## SnRh₃Sr₂ (space group R3̄m, rhombohedral)
rev-vdW-DF2 results
enthalpy of formation: -0.48 eV per atom

## Ga₃InAsSb₃ (space group Cm, monoclinic), at p = 1.5 GPa
PET-MAD-S 1.6 (machine-learned potential) results
lowest optical phonon frequency at Γ (imaginary shown as negative): 38.68 1/cm

## MgHgCd₂Te₄ (space group Pmm2, orthorhombic)
r2SCAN results
mean atomic volume: 34.9 A^3/atom

## MoTi₂S₅Se (space group P3m1, trigonal)
rVV10 results
elastic stiffness coefficient c33: 51.85 GPa
elastic stiffness coefficient c44: 15.68 GPa
ν_VRH: 0.229

## Al₂In₅P₄As₃ (space group R3m, rhombohedral), (0001)-plane biaxial strain: +2.4%
r2SCAN results
E(ε) − E(0): 12.67 meV per atom
avg. in-plane stress (+ = tension): 3.228 GPa

## RuWV₄ (space group Cmmm, orthorhombic), (001)-plane biaxial strain: -3%
r2SCAN results
calculated bandgap: 0.00 eV

## BaSrHgP2 (space group Cmc21)
HSE06 results
density: 5.696 g/cc
mean nearest-neighbour (NN) spacing: 2.847 Å
cell parameter a: 4.410 Å
unit-cell parameter b: 17.17 Å
cell parameter along the c axis: 7.508 Å
⟨d⟩ from the Hg site to its 4 NNs: 2.723 Å

## IrNb (space group Cmcm, orthorhombic)
PBEsol results
total EPC strength λ: 0.707
conduction-electron mean free path at 300 K: 4.934 nm

## ZnCdSn2P3Sb (space group P1)
LDA results
mean atomic volume: 24.9 A^3/atom

## MgHg₂PbS₄ (space group I4̄, tetragonal)
r2SCAN results
harmonic average of the effective mass of holes over crystal directions: 1.145 m₀
elastic stiffness coefficient c11: 60.65 GPa
elastic stiffness coefficient c12: 47.03 GPa
elastic stiffness coefficient c13: 48.26 GPa
elastic stiffness coefficient c33: 61.42 GPa
elastic stiffness coefficient c44: -0.22 GPa

## Al₂PSb (space group R3m, rhombohedral)
PBEsol on HSE06 bands + spin-orbit coupling results
remark: doubtful
Tr(μ_h)/3 at T = 300 K: 636.9 cm²/Vs
μ_h in the basal plane at 300 K: 892.2 cm²/Vs
μ_h,c (300 K): 126.2 cm²/Vs
average hole drift mobility in the plane of strain at 300 K: 892.2 cm²/Vs
hole drift mobility perpendicular to the plane of strain (T = 300 K): 126.2 cm²/Vs

## LaCu3Si (space group P4mm)
HSE06 results
density of states N(E) averaged over approximately E_F ± 0.2 eV: 0.517 states/eV per atom

## VNO₅ (space group P4/nmm, tetragonal)
PET-OMat-S+D3(BJ) (machine-learned potential) results
lowest optical phonon frequency at Γ (imaginary shown as negative): -145.6 1/cm

## MgAg2SnS4 (space group P-42m), -1% biaxial strain in the (001) plane
HSE06 results
out-of-plane strain normal to (001): 1.323 %

## Al₃Ga₂As₅ (space group Cm, monoclinic), -2.4% [100] uniaxial strain
LDA results
E(ε) − E(0): 5.222 meV per atom
uniaxial normal stress (compression negative): -3.102 GPa

## Ga₃GdO₆ (space group C2/m, monoclinic)
SevenNet-0 (machine-learned potential) results
enthalpy of formation: -2.24 eV per atom

## rubidium bisulfide (RbHS) (space group Cmcm, orthorhombic), +2% equibiaxial strain in (001), other strain components zero
PBEsol results
lowest optical phonon frequency at Γ (imaginary shown as negative): 44.03 1/cm
average high-frequency dielectric constant: 2.920
directionally averaged long-wavelength refractive index: 1.709

## NiZrGe (space group P6₃mc, hexagonal)
PBEsol+DMFT results
maximum dynamically screened moment of a d shell in the paramagnetic state: 0.018 μB
largest instantaneous d-shell magnetic moment: 1.017 μB
ratio of the quasiparticle effective mass to the band mass: 1.127

## ZrSrAs₂O₈ (space group C2/m, monoclinic)
r2SCAN results
density: 4.216 g/cc
mean nearest-neighbour (NN) spacing: 1.782 Å
cell parameter a: 8.452 Å
unit-cell parameter b: 5.604 Å
cell parameter along the c axis: 7.600 Å
conventional unit-cell parameter β: 92.17 °

## RuRh3Al4 (space group P4/mmm)
HSE06 results
B_0: 219 GPa

## CaNa₂Cl₄ (space group Cmmm, orthorhombic)
HISS+SOC results
calculated minimum direct band gap: 7.436 eV

## Zn5S2SeTe2 (space group I-4m2)
PBEsol results
mean atomic volume: 23.1 A^3/atom

## ZnAu₂Cu (space group P4mm, tetragonal)
HSE06 results
remark: doubtful: it includes the strain energy of another functional's geometry
enthalpy of formation: -0.13 eV per atom

## WScO₄ (space group Cmmm, orthorhombic)
TM results
calculated bandgap: 0.00 eV

## Ge₂Bi₂S₅ (space group P3̄m1, trigonal)
r2SCAN+rVV10 results
remark: without LO-TO splitting
maximum zone-center phonon frequency (no LO-TO splitting): 281 1/cm

## ScSbGa₂O₆ (space group Pcc2, orthorhombic)
HLE17 results
electron effective mass m*: 1.23 m₀

## TiVCr4 (space group F-43m)
r2SCAN results
remark: without LO-TO splitting
maximum zone-center phonon frequency (no LO-TO splitting): 446 1/cm

## VMgGe (space group P4/nmm, tetragonal)
LDA results
enthalpy of formation: -0.30 eV per atom

## W₂SiGe (space group P2/m, monoclinic)
LDA+SOC results
density of states N(E) averaged over approximately E_F ± 0.2 eV: 0.657 states/eV per atom
mean carrier speed at the Fermi energy: 6.298 10⁵ m/s

## ZnMgLi₂N₂ (space group R3m, rhombohedral)
PET-OMat-S (machine-learned potential) results
remark: without LO-TO splitting
maximum zone-center phonon frequency (no LO-TO splitting): 535 1/cm

## NiRhZn₄ (space group I4/mmm, tetragonal)
HSE12s results
remark: without LO-TO splitting
maximum zone-center phonon frequency (no LO-TO splitting): 284 1/cm

## Bi₂Sr₂S₅ (space group C2/m, monoclinic)
r2SCAN results
enthalpy of formation: -1.26 eV per atom